DFT results

| Formula | Space group | Method | Result |
|---|---|---|---|
| PdAg14Au | Amm2 | DFT (r2SCAN) | electronic DOS at the Fermi energy 0.30 per eV per atom |
| Ba3BiN | P63/mmc | r2SCAN+rVV10 | average volume per atom 33.5 Å3/atom |
| Na2TlAsBr6 | R3 | r2SCAN+rVV10 | As–Br nearest-neighbor distance 2.64 Å; Na–Br nearest-neighbor distance 2.89 Å; Tl–Br nearest-neighbor distance 3.17 Å |
| Y$_2$MnFeCl$_2$ | P3m1 | r2SCAN+rVV10 | interband ε$_2$ at 3 eV 6.7; interband ε$_2$ at 5 eV 5.0 |